Calculated properties

We ran RPBE on monoclinic BaBiO₃ (C2/m) (remark: doubtful: the gap is so narrow that the bands may be crossed or inverted) and found that its computed Eg (direct) is 0.845 eV.
When ordered WSe₁.₅Te₀.₅ (P3m1) is calculated with PBE0@PBE, the computed Eg (direct) is 2.389 eV.
When Y2VPO8 (I-4m2) (-3% biaxial strain in the (001) plane) is calculated with B3LYP, the computed Eg (direct) is 4.865 eV.
We ran hybrid DFT (HSE06) on MnHfO₃ (R-3) and found that its computed Eg (direct) is 5.030 eV and its maximum spin magnetic moment on a single atom is 4.585 μ_B.